{"formula": "YLu2Ni3In3", "sg": "Amm2", "xc": "MACE-MPA-0 (machine-learned potential)", "formation energy from the elements [eV per atom]": -0.5}
{"formula": "YTaGe", "sg": "P4/nmm", "xc": "vdW-DF3-opt1", "remark": "doubtful: it includes the strain energy of another functional's geometry", "formation energy from the elements [eV per atom]": -0.6}